With DFT (LDA), we obtain for SrPtIn in Pnma (remark: doubtful: it includes the strain energy of another functional's geometry) a formation energy of -0.8 eV/atom.